## (010) ditantalum pentoxide surface (Cmmm), slab thickness = 19.5 Å
GGA-PBEsol results
electron affinity: 4.75 eV
observed: Ta2O5 (phase not stated): electron affinity = 3.3 eV

## ordered Mg$_{0.5}$Zn$_{0.5}$O (P3m1), biaxially strained by -1.5% in the (0001) plane
GGA-PBEsol results
lattice constant a: 3.218 Å
lattice parameter c: 5.214 Å

## tetragonal scheelite bismuth vanadium tetraoxide
GGA-PBE results
remark: doubtful: it includes the strain energy of another functional's geometry
formation enthalpy: -1.90 eV per atom

## HfTiMo$_{2}$C$_{4}$ (C2/m)
PET-OMAD-S (machine-learned potential) results
atomic volume: 10.6 A^3/atom